Simulation summary

Formula & Space group & Case & Functional & Remark & Result \\
\hline
guanajuatite (bismuth selenide) & - & holes & HSE06 with spin–orbit coupling & - & Seebeck coefficient (1e+18 cm⁻³ doping, 300 K) 587 uV/K; Seebeck coefficient (1e+19 cm⁻³ doping, 300 K) 389 uV/K; Seebeck coefficient (1e+20 cm⁻³ doping, 300 K) 197 uV/K; Seebeck coefficient (1e+21 cm⁻³ doping, 300 K) 72 uV/K \\
Li2PtH6 & Fm-3m & electrons & r²SCAN with spin–orbit coupling & - & Seebeck coefficient (1e+18 cm⁻³ doping, 300 K) -474 uV/K; Seebeck coefficient (1e+19 cm⁻³ doping, 300 K) -279 uV/K; Seebeck coefficient (1e+20 cm⁻³ doping, 300 K) -109 uV/K; Seebeck coefficient (1e+21 cm⁻³ doping, 300 K) -26 uV/K \\
Ba6Mg7H26 & Immm & free carriers (electrons) & HSE06 with spin–orbit coupling & - & Seebeck coefficient (1e+18 cm⁻³ doping, 300 K) -560 uV/K; Seebeck coefficient (1e+19 cm⁻³ doping, 300 K) -362 uV/K; Seebeck coefficient (1e+20 cm⁻³ doping, 300 K) -169 uV/K; Seebeck coefficient (1e+21 cm⁻³ doping, 300 K) -15 uV/K \\
boron nitride (BN) & Fmm2 & holes & HSE06 with spin–orbit coupling & - & Seebeck coefficient (1e+18 cm⁻³ doping, 300 K) 552 uV/K; Seebeck coefficient (1e+19 cm⁻³ doping, 300 K) 355 uV/K; Seebeck coefficient (1e+20 cm⁻³ doping, 300 K) 171 uV/K; Seebeck coefficient (1e+21 cm⁻³ doping, 300 K) 53 uV/K \\
Ba3Hf2Se7 & I4/mmm & free carriers (electrons) & r²SCAN with spin–orbit coupling & The undoped crystal's own electrons and holes change the coefficient by 10 μV/K or more up to 10¹⁸ per cm³ at 600 K and up to 10¹⁹ at 900 K, and the second set's often at heavier doping and lower temperature too. Those values hang on the gap, and on giving electrons and holes the same relaxation time. r2SCAN usually makes a gap too narrow. HSE06 gives these bands a gap of 0.94 eV & Seebeck coefficient (1e+18 cm⁻³ doping, 300 K) -409 uV/K; Seebeck coefficient (1e+19 cm⁻³ doping, 300 K) -216 uV/K; Seebeck coefficient (1e+20 cm⁻³ doping, 300 K) -70 uV/K \\
ordered ZnTe0.5Se0.5 & R3m & holes & HSE06 with spin–orbit coupling & - & Seebeck coefficient (1e+18 cm⁻³ doping, 300 K) 374 uV/K; Seebeck coefficient (1e+19 cm⁻³ doping, 300 K) 189 uV/K; Seebeck coefficient (1e+20 cm⁻³ doping, 300 K) 69 uV/K; Seebeck coefficient (1e+21 cm⁻³ doping, 300 K) 24 uV/K \\
clinopyroxene-type lithium metavanadate & - & free carriers (electrons) & r²SCAN with spin–orbit coupling & The electrons are so heavy that they may hop rather than move in bands, which the calculation assumes & Seebeck coefficient (1e+18 cm⁻³ doping, 300 K) -735 uV/K; Seebeck coefficient (1e+19 cm⁻³ doping, 300 K) -537 uV/K; Seebeck coefficient (1e+20 cm⁻³ doping, 300 K) -339 uV/K; Seebeck coefficient (1e+21 cm⁻³ doping, 300 K) -148 uV/K \\
HfAuIn & F-43m & holes & HSE06 with spin–orbit coupling & - & Seebeck coefficient (1e+18 cm⁻³ doping, 300 K) 571 uV/K; Seebeck coefficient (1e+19 cm⁻³ doping, 300 K) 373 uV/K; Seebeck coefficient (1e+20 cm⁻³ doping, 300 K) 183 uV/K; Seebeck coefficient (1e+21 cm⁻³ doping, 300 K) 49 uV/K \\
CuScZrSe4 & Imma & holes & r²SCAN with spin–orbit coupling & The undoped crystal's own electrons and holes change the coefficient by 10 μV/K or more up to 10¹⁹ per cm³ at 300 K, up to 10²⁰ at 600 K and up to 10²⁰ at 900 K, and the second set's often at heavier doping and lower temperature too. Those values, of which some even have their sign reversed, hang on the overlap, and on giving electrons and holes the same relaxation time. r2SCAN can close a real gap. HSE06 gives these bands a gap of 0.31 eV & Seebeck coefficient (1e+18 cm⁻³ doping, 300 K) -11 uV/K; Seebeck coefficient (1e+19 cm⁻³ doping, 300 K) 28 uV/K; Seebeck coefficient (1e+20 cm⁻³ doping, 300 K) 99 uV/K; Seebeck coefficient (1e+21 cm⁻³ doping, 300 K) 41 uV/K \\
Ca2MgSbN & P4/mmm & free carriers (electrons) & r²SCAN with spin–orbit coupling & The undoped crystal's own electrons and holes change the coefficient by 10 μV/K or more up to 10¹⁹ per cm³ at 300 K, up to 10¹⁹ at 600 K and up to 10²⁰ at 900 K, and the second set's often at heavier doping and lower temperature too. Those values, of which some even have their sign reversed, hang on the gap, and on giving electrons and holes the same relaxation time. r2SCAN usually makes a gap too narrow. HSE06 gives these bands a gap of 0.05 eV & Seebeck coefficient (1e+18 cm⁻³ doping, 300 K) 2 uV/K; Seebeck coefficient (1e+19 cm⁻³ doping, 300 K) -126 uV/K; Seebeck coefficient (1e+20 cm⁻³ doping, 300 K) -41 uV/K \\
Ca2N2F & C2/c & free carriers (electrons) & HSE06 with spin–orbit coupling & - & Seebeck coefficient (1e+18 cm⁻³ doping, 300 K) 0 uV/K; Seebeck coefficient (1e+19 cm⁻³ doping, 300 K) 0 uV/K; Seebeck coefficient (1e+20 cm⁻³ doping, 300 K) 0 uV/K; Seebeck coefficient (1e+21 cm⁻³ doping, 300 K) 1 uV/K \\
Na5Zr2F13 & C2/m & holes & r²SCAN with spin–orbit coupling & The holes are so heavy that they may hop rather than move in bands, which the calculation assumes & Seebeck coefficient (1e+18 cm⁻³ doping, 300 K) 789 uV/K; Seebeck coefficient (1e+19 cm⁻³ doping, 300 K) 591 uV/K; Seebeck coefficient (1e+20 cm⁻³ doping, 300 K) 392 uV/K; Seebeck coefficient (1e+21 cm⁻³ doping, 300 K) 191 uV/K \\
sodium yttrium sulfide (NaYS2) & R-3m & holes & HSE06 with spin–orbit coupling & - & Seebeck coefficient (1e+18 cm⁻³ doping, 300 K) 551 uV/K; Seebeck coefficient (1e+19 cm⁻³ doping, 300 K) 359 uV/K; Seebeck coefficient (1e+20 cm⁻³ doping, 300 K) 202 uV/K; Seebeck coefficient (1e+21 cm⁻³ doping, 300 K) 92 uV/K \\
Wadsley–Roth Nb9O21(PO4) & I-4 & holes & HSE06 with spin–orbit coupling & - & Seebeck coefficient (1e+18 cm⁻³ doping, 300 K) 642 uV/K; Seebeck coefficient (1e+19 cm⁻³ doping, 300 K) 444 uV/K; Seebeck coefficient (1e+20 cm⁻³ doping, 300 K) 250 uV/K; Seebeck coefficient (1e+21 cm⁻³ doping, 300 K) 80 uV/K \\
zinc hexafluoroarsenate (Zn(AsF6)2) & P-1 & free carriers (electrons) & r²SCAN with spin–orbit coupling & - & Seebeck coefficient (1e+18 cm⁻³ doping, 300 K) -459 uV/K; Seebeck coefficient (1e+19 cm⁻³ doping, 300 K) -265 uV/K; Seebeck coefficient (1e+20 cm⁻³ doping, 300 K) -101 uV/K; Seebeck coefficient (1e+21 cm⁻³ doping, 300 K) -24 uV/K \\
CaPdF4 & I4/mcm & free carriers (electrons) & r²SCAN with spin–orbit coupling & The undoped crystal's own electrons and holes change the coefficient by 10 μV/K or more up to 10¹⁸ per cm³ at 900 K, and the second set's often at heavier doping and lower temperature too. Those values hang on the gap, and on giving electrons and holes the same relaxation time. r2SCAN usually makes a gap too narrow. HSE06 gives these bands a gap of 3.42 eV & Seebeck coefficient (1e+18 cm⁻³ doping, 300 K) -668 uV/K; Seebeck coefficient (1e+19 cm⁻³ doping, 300 K) -470 uV/K; Seebeck coefficient (1e+20 cm⁻³ doping, 300 K) -276 uV/K; Seebeck coefficient (1e+21 cm⁻³ doping, 300 K) -112 uV/K \\